Calculated properties

When ZrTe2 [R-3m] (+1% biaxial strain in the (0001) plane, other dimensions held) is calculated with rVV10 (remark: without LO-TO splitting), the highest-frequency Γ mode without LO–TO splitting is 196 cm^-1.